Simulation summary

CdPo(110) (F-43m), 9.5 Å thick layer
functional: r2SCAN+D3(BJ)
electron affinity χ: 4.02 eV

NaBi3O4Br2 (Amm2), (110) surface, 5.9 Å film
functional: DFT (r2SCAN)
electron affinity χ: 2.53 eV

Pb2CdS3(001) (Immm), 12.1 Å thick layer
functional: LAK
electron affinity χ: 3.02 eV

YMoN3 (Pmc21), (110) surface, 12.1 Å film
functional: DFT (r2SCAN)
electron affinity χ: 4.55 eV

In2ZrCl6(001) (C2/m), 22.9 Å thick layer
functional: DFT-PBEsol
remark: doubtful: the cell may not be fully relaxed
electron affinity χ: 4.25 eV

FrGaS2 (C2/c), (001) surface, 10.9 Å film
functional: DFT-PBEsol
electron affinity χ: 2.72 eV

KClF2(11-20) (R-3m), 13.0 Å thick layer
functional: hybrid DFT (HSE06)
electron affinity χ: 2.30 eV

Mo5S6Se4 (Cm), sheet, thickness of 2 layers
functional: vdW-DF3-opt1
electron affinity χ: 4.33 eV